At the r2SCAN meta-GGA level, an In atom (bonded to 6 O at 2.06 to 2.37 Å) in amorphous phase of In-Ga-Zn-O with 3:1:1 cation stoichiometry (pristine, quenched model 2) (remark: such values missed their lab check, which had only other elements; a learned potential made the glass) shows a nuclear quadrupole interaction constant C_Q(¹¹⁵In) of -302 MHz and a η$_Q$ of 0.54.

According to HSE06 on r2SCAN geometries, an In atom (with a share of the trapped electrons; neighbours O at 2.06, 2.20 and 2.25 Å; nearest metal Zn at 2.48 Å; 4.01 Å from the defect) at interstitial H (charge -1; as a hydroxyl; nearest metals Zn at 2.2 Å, Zn at 2.4 Å, In at 2.8 Å, Ga at 2.9 Å and Zn at 3.1 Å) in amorphous InGaZnO$_4$ (a-InGaZnO$_4$) (remark: such values missed their lab check, which had only other elements; a learned potential made the glass; metals trap two of the electrons, and in HSE06 such forms are almost never as stable as charge +1; includes a lasting rearrangement of the glass) has a nuclear quadrupole interaction constant C_Q(¹¹⁵In) of -444 MHz and a η$_Q$ of 0.35.

At the r2SCAN meta-GGA level, an In atom (bonded to 6 O; to 5 O without the defect; 2.58 Å from the defect) at interstitial H (charge +1; as a hydroxyl; nearest metals Zn at 2.4 Å, In at 2.6 Å, In at 2.6 Å, Ga at 2.9 Å and Ga at 3.0 Å) in amorphous phase of In-Ga-Zn-O with 1:2:1 cation stoichiometry (remark: such values missed their lab check, which had only other elements; a learned potential made the glass) shows a nuclear quadrupole interaction constant C_Q(¹¹⁵In) of -190 MHz and a η$_Q$ of 0.88.

According to HSE06 on r2SCAN geometries, an In atom (bonded to 6 O; 3.97 Å from the defect) at an O vacancy (charge +2; the missing O was bonded to 2 Ga and 1 Zn; nearest metals Ga at 2.1 Å, Zn at 2.4 Å, Zn at 3.1 Å, Ga at 3.2 Å and Zn at 3.5 Å) in amorphous phase of In-Ga-Zn-O with 1:1:2 cation stoichiometry (remark: such values missed their lab check, which had only other elements; a learned potential made the glass) has a nuclear quadrupole interaction constant C_Q(¹¹⁵In) of -329 MHz.

At the HSE06 on r2SCAN geometries level, an In atom (bonded to 5 O; 3.61 Å from the defect) at an O vacancy holding one H (charge +1; as H on metal; the missing O was bonded to 3 In and 1 Zn; nearest metals Zn at 2.0 Å, In at 2.2 Å, In at 2.5 Å, In at 2.5 Å and In at 3.6 Å) in amorphous phase of In-Ga-Zn-O with 3:1:2 cation stoichiometry (remark: such values missed their lab check, which had only other elements; a learned potential made the glass) shows a nuclear quadrupole interaction constant C_Q(¹¹⁵In) of -423 MHz.

At the r2SCAN meta-GGA level, an In atom (bonded to 6 O; 3.61 Å from the defect) at interstitial H (charge +1; as a hydroxyl; nearest metals Ga at 2.3 Å, Zn at 2.4 Å, Ga at 2.8 Å, In at 3.1 Å and Zn at 3.2 Å) in amorphous phase of In-Ga-Zn-O with 4:2:3 cation stoichiometry (remark: such values missed their lab check, which had only other elements; a learned potential made the glass) shows a nuclear quadrupole interaction constant C_Q(¹¹⁵In) of 124 MHz and a η$_Q$ of 0.28.

At the LAK on r2SCAN geometries level, an In atom (bonded to 5 O; to 6 O without the defect; 2.83 Å from the defect) at an O vacancy (charge 0; the missing O was bonded to 4 In; nearest metals In at 1.8 Å, In at 2.0 Å, In at 2.8 Å, In at 2.8 Å and In at 3.7 Å) in amorphous In-Zn oxide (In:Zn = 5:1) (remark: such values missed their lab check, which had only other elements; a learned potential made the glass; the structure isn't a minimum in HSE06; it may ionize in a larger cell; includes a lasting rearrangement of the glass) shows a nuclear quadrupole interaction constant C_Q(¹¹⁵In) of 390 MHz.

According to r2SCAN meta-GGA, an In atom (bonded to 5 O; 3.82 Å from the defect) at interstitial H (charge -1; as H on metal; nearest metals In at 1.8 Å, In at 2.0 Å, In at 2.8 Å, In at 3.2 Å and In at 3.3 Å) in amorphous In$_2$O$_3$ (a-In$_2$O$_3$) (remark: such values missed their lab check, which had only other elements; a learned potential made the glass; usually not the lowest form at this charge) has a nuclear quadrupole interaction constant C_Q(¹¹⁵In) of 341 MHz and a η$_Q$ of 0.53.

According to HSE06 on r2SCAN geometries, an In atom (with a share of the trapped electrons; neighbours O at 2.10, 2.15, 2.19 and 2.30 Å; nearest metal In at 2.91 Å; 2.0 Å from the defect) at an O vacancy holding one H (charge -1; as H on metal; the missing O was bonded to 3 In and 1 Ga; nearest metals In at 2.0 Å, Ga at 2.1 Å, In at 2.2 Å, In at 2.4 Å and Ga at 3.2 Å) in indium gallium oxide (amorphous, 1 In per 1 Ga) (remark: such values missed their lab check, which had only other elements; a learned potential made the glass; it may ionize in a larger cell; metals trap two of the electrons, and in HSE06 such forms are almost never as stable as charge +1) has a nuclear quadrupole interaction constant C_Q(¹¹⁵In) of 192 MHz and a η$_Q$ of 0.79.

According to LAK on r2SCAN geometries, an In atom (bonded to 6 O; 3.53 Å from the defect) at an O vacancy holding two H (charge +2; as one H on metal and a hydroxyl; the missing O was bonded to 4 In; nearest metals In at 2.1 Å, In at 2.2 Å, In at 2.3 Å, In at 2.6 Å and In at 3.6 Å) in indium gallium oxide (amorphous, 2 In per 1 Ga) (remark: such values missed their lab check, which had only other elements; a learned potential made the glass) has a nuclear quadrupole interaction constant C_Q(¹¹⁵In) of -129 MHz.

According to r2SCAN meta-GGA, an In atom (bonded to 6 O; to 5 O without the defect; 3.86 Å from the defect) at an O vacancy holding one H (charge +1; as H on metal; the missing O was bonded to 1 Ga and 2 Zn; nearest metals Ga at 1.9 Å, Zn at 2.0 Å, Zn at 2.3 Å, In at 3.0 Å and Ga at 3.4 Å) in amorphous phase of In-Ga-Zn-O with 5:1:3 cation stoichiometry (remark: such values missed their lab check, which had only other elements; a learned potential made the glass; the sign means little, as η is near 1) has a nuclear quadrupole interaction constant C_Q(¹¹⁵In) of -190 MHz and a η$_Q$ of 0.96.

According to LAK on r2SCAN geometries, an In atom (bonded to 6 O; 2.76 Å from the defect) at an O vacancy holding two H (charge +2; as one H on metal and a hydroxyl; the missing O was bonded to 2 In and 2 Zn; nearest metals In at 2.2 Å, In at 2.6 Å, Zn at 2.7 Å, Zn at 3.0 Å and In at 3.8 Å) in amorphous phase of In-Ga-Zn-O with 2:1:2 cation stoichiometry (remark: such values missed their lab check, which had only other elements; a learned potential made the glass; the structure isn't a minimum in HSE06) has a nuclear quadrupole interaction constant C_Q(¹¹⁵In) of 312 MHz.

At the r2SCAN with semicore states level, an In atom (bonded to 6 O at 2.05 to 2.41 Å) in indium zinc oxide (amorphous, 1 In per 1 Zn) (pristine, quenched model 1) (remark: such values missed their lab check, which had only other elements; a learned potential made the glass) shows a nuclear quadrupole interaction constant C_Q(¹¹⁵In) of 350 MHz.

According to r2SCAN meta-GGA, an In atom (bonded to 6 O; to 5 O without the defect; 2.56 Å from the defect) at an O vacancy holding two H (charge +2; as one H on metal and a hydroxyl; the missing O was bonded to 1 In, 1 Ga and 1 Zn; nearest metals Ga at 1.8 Å, Zn at 2.1 Å, In at 2.1 Å, Ga at 3.0 Å and Zn at 3.6 Å) in amorphous phase of In-Ga-Zn-O with 2:1:1 cation stoichiometry (remark: such values missed their lab check, which had only other elements; a learned potential made the glass; includes a lasting rearrangement of the glass) has a nuclear quadrupole interaction constant C_Q(¹¹⁵In) of 168 MHz and a η$_Q$ of 0.84.

At the HSE06 on r2SCAN geometries level, an In atom (bonded to 5 O; 3.64 Å from the defect) at interstitial H (charge +1; as a hydroxyl; nearest metals Zn at 2.4 Å, Zn at 2.5 Å, In at 2.6 Å, Zn at 2.7 Å and Zn at 3.0 Å) in amorphous In-Ga-Zn oxide (In:Ga:Zn = 1:3:2) (remark: such values missed their lab check, which had only other elements; a learned potential made the glass) shows a nuclear quadrupole interaction constant C_Q(¹¹⁵In) of -268 MHz.

At the LAK on r2SCAN geometries level, an In atom (bonded to 6 O; 3.90 Å from the defect) at an O vacancy holding one H (charge +1; as H on metal; the missing O was bonded to 4 In; nearest metals In at 2.1 Å, In at 2.2 Å, In at 2.3 Å, In at 2.6 Å and In at 3.5 Å) in amorphous phase of In-Ga-Zn-O with 10:1:1 cation stoichiometry (remark: such values missed their lab check, which had only other elements; a learned potential made the glass) shows a nuclear quadrupole interaction constant C_Q(¹¹⁵In) of 201 MHz.